Computed values

According to DFT (PBEsol), cesium lithium tantalum oxide (CsLiTa$_{2}$O$_{6}$) [Fm$\bar{3}$m] has an electron effective mass of 0.40 m0.
According to DFT (PBEsol), magnesium zinc gallium oxide (MgZnGa$_{4}$O$_{8}$) [F$\bar{4}$3m] has an electron effective mass of 0.26 m0.